{"formula": "βII-MnLi2SiO4", "case": "neutral V(O) (site 1 of 3), calculated in a cell of 32 atoms", "xc": "AM05+U", "net spin magnetisation per cell [Bohr magnetons]": 20, "maximum local spin moment [Bohr magnetons]": 4.623}